* 4H-SiC (P6₃mc, no. 186), copper at the silicon position, 4H polytype, charge +1, spin 1, on the hexagonal site of Si, about C1 symmetry, nucleus: C with 4 Si at 1.88 to 1.89 Å, 2.98 Å from the atom with the most spin: hybrid DFT (HSE06) isotropic ¹³C hyperfine coupling a 5.61 MHz, axial ¹³C hyperfine coupling b (A∥ = a + 2b) 2.35 MHz, net spin on the atom (in its Voronoi cell) 0.041 electrons, net s spin on the atom (in its PAW sphere) 0.002 electrons, net p spin on the atom (in its PAW sphere) 0.024 electrons
* C (Fd3̄m, no. 227), substitutional fluorine impurity, charge 0, spin 3/2, about C3v symmetry, nucleus: C with 4 C at 1.54 to 1.55 Å, 2.52 Å from the atom with the most spin, mean of 3 alike: hybrid DFT (HSE06) (remark: a state with opposed spins is lower; not HSE06's ground state) isotropic ¹³C hyperfine coupling a 7.59 MHz, axial ¹³C hyperfine coupling b (A∥ = a + 2b) -0.48 MHz, net spin on the atom (in its Voronoi cell) 0.021 electrons, net s spin on the atom (in its PAW sphere) 0.003 electrons, net p spin on the atom (in its PAW sphere) 0.013 electrons